Computed values

Co$_{3}$F$_{12}$NiTl$_{2}$ (space group #12) was studied in r2SCAN+U, where its m$_{e}$* equals 9.70 m_e.

CaCu$_{2}$Mg (space group #166) was studied in DFT (r2SCAN), where its interband part of Im ε(ω) at a photon energy of 0.5 eV equals 70, its interband part of Im ε(ω) at a photon energy of 0.75 eV equals 39, its interband part of Im ε(ω) at a photon energy of 1 eV equals 18, its interband part of Im ε(ω) at a photon energy of 1.25 eV equals 10, its interband part of Im ε(ω) at a photon energy of 1.5 eV equals 6.7 and its interband part of Im ε(ω) at a photon energy of 2 eV equals 4.8.

Within r2SCAN+rVV10, Ag$_{2}$CeRb$_{2}$S$_{4}$ (space group #12) is found to have a volume per atom of 25.3 Å³/atom.

Within r2SCAN shifted to the HSE06 gap, Sb3O(PO4)3 (space group P21/m) is found to have a refractive index n (λ → ∞) of 1.80, a high-frequency dielectric constant ε$_{∞}$ of 3.25, a real refractive index (589 nm) of 1.89, a Δn(λ → ∞) of 0.105, a birefringence at 589 nm of 0.248 and an absorption threshold for vertical transitions at α = 1 μm⁻¹ of 2.45 eV.

Au$_{3}$LiSn$_{4}$ (space group #186) was studied in DFT (r2SCAN), where its 5d orbital population per Au atom (occupied states) equals 9.6, its centroid of the occupied Au 5d PDOS (E$_{F}$ = 0) equals -5.25 eV, its 5s orbital population per Sn atom (occupied states) equals 1.6, its centroid of the occupied Sn 5s PDOS (E$_{F}$ = 0) equals -7.15 eV, its 5p orbital population per Sn atom (occupied states) equals 2.7 and its centroid of the occupied Sn 5p PDOS (E$_{F}$ = 0) equals -3.29 eV.

Nb$_{8}$TaTi$_{2}$ (space group #12) was studied in DFT (r2SCAN), where its theoretical band gap E$_{g}$ equals 0.00 eV.

Within DFT (r2SCAN), PPtSm (space group #187) is found to have a shear modulus μ of 53.4 GPa, a Young's modulus of 141 GPa, a Poisson's ratio ν of 0.32, a mass density of 10.5 g/cm³, an inverse volume compressibility of 128 GPa and a universal anisotropy factor A$_{U}$ of 0.22.

Cu$_{2}$Ga$_{2}$HfPd$_{2}$Zr (space group #115) was studied in DFT (r2SCAN), where its real dielectric function ε$_{1}$(633 nm) equals 0.67 and its imaginary dielectric function ε$_{2}$(633 nm) equals 18.

Within DFT (r2SCAN), Ag$_{2}$O$_{4}$Y (space group #15) is found to have an avg. Bader charge (Ag) of 1.01 e, an avg. Bader charge (Y) of 2.29 e and an avg. Bader charge (O) of -1.08 e.

K3Bi2PuTe6 (space group C2/m) was studied in hybrid DFT (HSE06), where its theoretical band gap E$_{g}$ equals 2.28 eV.

Within DFT (r2SCAN), Al$_{5}$MgSc$_{6}$ (space group #65) is found to have a bulk modulus K of 77 GPa.

B$_{2}$Co$_{3}$U (space group #191) was studied in DFT (r2SCAN), where its 2p orbital population per B atom (occupied states) equals 2.5 and its centroid of the occupied B 2p PDOS (E$_{F}$ = 0) equals -4.26 eV.